| Formula | Case | Theory | Remark | Electron affinity [eV] |
|---|---|---|---|---|
| PbBr₂ | two-dimensional crystal | r2SCAN+rVV10 | - | 4.1 |
| InS | two-dimensional crystal | RPBE | - | 4.4 |
| ZrSSe | two-dimensional crystal, 2L, θ = 180°, S atop S | r2SCAN+rVV10 | doubtful | 5.3 |
| SnBiSbTe₄ | two-dimensional crystal, parallel-stacked bilayer, Te on top of Te | PW91 | - | 4.1 |